First-principles data

An O atom (bonded to 2 In, 1 Ga and 1 Zn at 1.88 to 2.25 Å) in amorphous InGaZnO4 (cooled at 3 K/ps) (defect-free, quenched sample 4) was studied in r2SCAN with semicore states (remark: such values missed their lab check; a learned potential made the glass), where its quadrupole coupling C_Q of ¹⁷O equals 2.09 MHz.